Calculated properties

Within revTPSS, YLaCu<sub>2</sub>S<sub>4</sub> (I-4m2) (remark: doubtful: it includes the strain energy of another functional's geometry) is found to have an E<sub>f</sub> of -1.19 eV per atom.
AlAgHBr<sub>3</sub> (P1) was studied in PBEsol, where its E<sub>f</sub> equals -0.71 eV per atom.
AlB2-type YSi<sub>2</sub> was studied in BLYP, where its E<sub>f</sub> equals -0.34 eV per atom.
Within r2SCAN, CrCu<sub>2</sub>K<sub>2</sub>Te<sub>4</sub> (C2/m) is found to have an E<sub>f</sub> of -0.64 eV per atom.
Within PBEsol, PdMoTiZr (P4mm) is found to have an E<sub>f</sub> of -0.41 eV per atom.
Within LAK, Sc<sub>2</sub>Y<sub>6</sub>CN (P4/mmm) (remark: doubtful: it includes the strain energy of another functional's geometry) is found to have an E<sub>f</sub> of -0.34 eV per atom.
Within r2SCAN, NiAgBa<sub>2</sub>Sb<sub>2</sub> (P-6m2) is found to have an E<sub>f</sub> of -0.77 eV per atom.
Within MS1, Rh<sub>3</sub>Fe<sub>2</sub>Ge (P-3m1) (remark: doubtful: it includes the strain energy of another functional's geometry) is found to have an E<sub>f</sub> of -0.35 eV per atom.
Ba2Ru4As3P (Amm2) was studied in r2SCAN, where its E<sub>f</sub> equals -0.89 eV per atom.
Within MACE-MPA-0 (machine-learned potential), Au<sub>5</sub>Pt (P-62m) is found to have an E<sub>f</sub> of 0.03 eV per atom.
Within rev-vdW-DF2, AgCuN<sub>2</sub>C<sub>2</sub>O<sub>2</sub> (P-1) (P-1-ordered, unlike-pair fraction 0%) is found to have an E<sub>f</sub> of 0.35 eV per atom.
Y6As5S (C2/m) was studied in PET-MAD-S 1.6 (machine-learned potential), where its E<sub>f</sub> equals -1.93 eV per atom.
Within OFR2, Sn<sub>2</sub>Y<sub>2</sub>Ba<sub>2</sub>O (I4/mmm) is found to have an E<sub>f</sub> of -1.51 eV per atom.
Cs<sub>2</sub>GeF<sub>2</sub>Br<sub>2</sub>Cl<sub>2</sub> (Fmmm) was studied in r2SCAN, where its E<sub>f</sub> equals -1.99 eV per atom.
Within HSE06, MoSn4S10 (P-3m1) (remark: doubtful: it includes the strain energy of another functional's geometry) is found to have an E<sub>f</sub> of -0.36 eV per atom.
Within mBEEF, Ti<sub>2</sub>HfO<sub>6</sub> (C2/m) (remark: doubtful: it includes the strain energy of another functional's geometry) is found to have an E<sub>f</sub> of -3.44 eV per atom.
Sc2Ir11AuIn2 (I4/mmm) was studied in r2SCAN (remark: doubtful: it includes the strain energy of another functional's geometry), where its E<sub>f</sub> equals -0.28 eV per atom.
CrMoPt6 (P-6m2) was studied in r²SCAN-L, where its E<sub>f</sub> equals -0.22 eV per atom.
Within PBEsol, Bi<sub>3</sub>InTl<sub>2</sub> (P4/mmm) is found to have an E<sub>f</sub> of 0.03 eV per atom.
GdCo2Ge2 (I4/mmm) was studied in r2SCAN, where its E<sub>f</sub> equals -0.53 eV per atom.
PtIr<sub>3</sub> (I4/mmm) was studied in PET-OMat-S (machine-learned potential), where its E<sub>f</sub> equals 0.08 eV per atom.
Ga<sub>3</sub>AlCu<sub>4</sub>O<sub>8</sub> (P1) was studied in MACE-MPA-0 (machine-learned potential), where its E<sub>f</sub> equals -1.49 eV per atom.
Ag3CuCl8 (R-3m) was studied in vdW-DF2, where its E<sub>f</sub> equals -0.74 eV per atom.
cubic perovskite RbPbCl3 (Pm-3m) was studied in r2SCAN, where its E<sub>f</sub> equals -1.70 eV per atom.
Within PBEsol, rhombohedral PbCsF<sub>3</sub> is found to have an E<sub>f</sub> of -2.52 eV per atom.
AlGa<sub>2</sub>N<sub>3</sub> (Cm) (Cm-ordered, unlike-pair fraction 44%) was studied in LDA, where its E<sub>f</sub> equals -1.13 eV per atom.
AgNi<sub>2</sub>Sb (P4/mmm) was studied in RPA@r²SCAN, where its E<sub>f</sub> equals 0.05 eV per atom.
Within LDA, Sn<sub>4</sub>AuPt<sub>3</sub>Sr<sub>2</sub> (P-4m2) (remark: doubtful: it includes the strain energy of another functional's geometry) is found to have an E<sub>f</sub> of -0.76 eV per atom.
MoIrRh3Ni3 (P-4m2) was studied in HSE06, where its E<sub>f</sub> equals 0.07 eV per atom.
Cd<sub>3</sub>Sn<sub>2</sub>Te<sub>5</sub> (R-3m) was studied in r2SCAN, where its E<sub>f</sub> equals -0.35 eV per atom.
Within PBEsol, Nb<sub>4</sub>SiC<sub>3</sub> MAX phase is found to have an E<sub>f</sub> of -0.65 eV per atom.
Within vdW-DF3-opt2, Y6C2N (C2/m) (remark: doubtful: it includes the strain energy of another functional's geometry) is found to have an E<sub>f</sub> of -0.68 eV per atom.